Simulation summary

We ran DFT-r2SCAN on the (10-10) face of YbNiAl in P-62m, hexagonal (slab thickness = 11.4 Å) (remark: doubtful) and found that its density of electronic states g(E) within roughly 0.2 eV on either side of the Fermi level is 1.721 states/eV per atom.

We ran DFT-HSE06 on the (101) face of Ta4FeZn in P4/mcc, tetragonal (slab thickness = 7.8 Å) and found that its density of electronic states g(E) within roughly 0.2 eV on either side of the Fermi level is 0.709 states/eV per atom.

When a (100) film of SrMgAg5 (about 7 Å thick, with Li for the outermost Ag) is calculated with BLYP, the density of electronic states g(E) within roughly 0.2 eV on either side of the Fermi level is 0.493 states/eV per atom.

We ran r2SCAN+SOC on the (100) face of Pd8Au2Te in C2/m, monoclinic (slab thickness = 20.6 Å) and found that its density of electronic states g(E) within roughly 0.2 eV on either side of the Fermi level is 0.705 states/eV per atom.

We ran DFT-r2SCAN on the (100) face of LaPtGa2Al in Imm2, orthorhombic (slab thickness = 12.8 Å) and found that its density of electronic states g(E) within roughly 0.2 eV on either side of the Fermi level is 0.537 states/eV per atom.

When the (10-10) surface of Mg3Ir2PtIn3 in P-62m (19.7 Å film) is calculated with r2SCAN+SOC, the density of electronic states g(E) within roughly 0.2 eV on either side of the Fermi level is 0.397 states/eV per atom.

We ran DFT-r2SCAN on the (110) surface of MgSc3Pd2 in P4/mmm (11.9 Å film) and found that its density of electronic states g(E) within roughly 0.2 eV on either side of the Fermi level is 0.853 states/eV per atom.

When the (10-11) surface of D019 WIr3 in P63/mmc (12.9 Å film) is calculated with DFT-r2SCAN, the density of electronic states g(E) within roughly 0.2 eV on either side of the Fermi level is 0.746 states/eV per atom.

We ran MS1 on the (11-20) face of LaAuSi in P-6m2, hexagonal (slab thickness = 10.8 Å) and found that its density of electronic states g(E) within roughly 0.2 eV on either side of the Fermi level is 0.629 states/eV per atom.

When the (100) face of SrAu2ZnSn in I-4m2, tetragonal (slab thickness = 4.4 Å) is calculated with r2SCAN+SOC, the density of electronic states g(E) within roughly 0.2 eV on either side of the Fermi level is 0.716 states/eV per atom.

We ran DFT-r2SCAN on LuAu4 in I4/m, tetragonal and found that its density of electronic states g(E) within roughly 0.2 eV on either side of the Fermi level is 0.261 states/eV per atom.

When the (100) surface of ZrTiCu in I4mm (9.2 Å film) is calculated with DFT-PBEsol, the density of electronic states g(E) within roughly 0.2 eV on either side of the Fermi level is 1.215 states/eV per atom.

We ran HSEsol on Sr2Pd2Zn3 in C2/m, monoclinic and found that its density of electronic states g(E) within roughly 0.2 eV on either side of the Fermi level is 0.364 states/eV per atom.

When the (10-10) surface of La3AgAl3Ge2 in P-62m (18.9 Å film) is calculated with DFT-HSE06, the density of electronic states g(E) within roughly 0.2 eV on either side of the Fermi level is 0.351 states/eV per atom.

When a (100) film of Ir2CoZn (about 9 Å thick, with Mn for the outermost Co) is calculated with DFT-r2SCAN, the density of electronic states g(E) within roughly 0.2 eV on either side of the Fermi level is 0.779 states/eV per atom, the spin polarization near EF is -3.71 % and the largest local magnetic moment (spin contribution) is 4.111 Bohr magnetons.

When a (110)-oriented film of TaNi2Al (thickness of about 13 Å, with substitution of the outermost Ni by Fe) is calculated with DFT-PBEsol, the density of electronic states g(E) within roughly 0.2 eV on either side of the Fermi level is 0.829 states/eV per atom, the spin polarization near EF is -4.82 % and the largest local magnetic moment (spin contribution) is 0.341 Bohr magnetons.